DFT results

Formula; System; Method; Remark; BDE(0 K) [eV]
gas-phase dissociation ZrCpH → ZrCp + H; -; CCSD(T)//ωB97X-D3(BJ); "not checked against measurements; a ground state's spin is unsure"; 3.27
the gas-phase dissociation CHF2CF2CH2F → CH2FCF2 + CHF2; parent molecule: 1,1,2,2,3-pentafluoropropane; CCSD(T)//ωB97X-D3(BJ); not checked against measurements; 4.01
gas-phase dissociation GeH3(NEtMe) → GeH3 + NEtMe; -; CCSD(T)//ωB97X-D3(BJ); not checked against measurements; 3.06
splitting of a free IrO2H molecule into neutral Ir(O)H and O fragments; -; PBE0-D3(BJ)//ωB97X-D3(BJ); not checked against measurements; 5.69